First-principles data

bulk crystalline Al0.67Sc0.33N with a wurtzite lattice, ordered alloy with zigzag chains of the rarer cation, stress-free by r2SCAN+rVV10 (remark: not checked against measurements) -> edge a of its 12-atom cell 5.636 Å, edge b of its 12-atom cell 5.657 Å, edge c of its 12-atom cell 4.960 Å